Computed values

Within PBEsol, a neutral vacant S site (site 2 of 2) in SrAl₂S₄ (strontium thioaluminate) in Cccm (28-atom cell, from the pure elements) is found to have a formation energy of 3.58 eV.